Simulation summary

- the reaction CHOH* → CH* + OH* on Ru(10-11): harmonic transition-state theory on rev-vdW-DF2 (remark: this method missed its lab check on barriers) log10(k_1/s⁻¹), forward step, T = 200 °C 10.6, log10(k_1/s⁻¹), forward step, T = 300 °C 11.0, log10(k_1/s⁻¹), forward step, T = 400 °C 11.3, log10 k_b (s⁻¹ per site, unit coverages) at 300 °C -5.0
- reaction Al(N(CH3)2)(CH3)2* → Al(CH3)2* + N(CH3)2* on Mo(111): harmonic transition-state theory on rev-vdW-DF2 (remark: this method missed its lab check on barriers; only an estimate, as no saddle converged) log10(k_1/s⁻¹), forward step, T = 200 °C 7.9, log10(k_1/s⁻¹), forward step, T = 300 °C 8.9, log10(k_1/s⁻¹), forward step, T = 400 °C 9.6, log10 k_b (s⁻¹ per site, unit coverages) at 300 °C 9.4, log10 of the fraction of gas-phase collisions with the surface that lead to reaction at 300 °C 0.0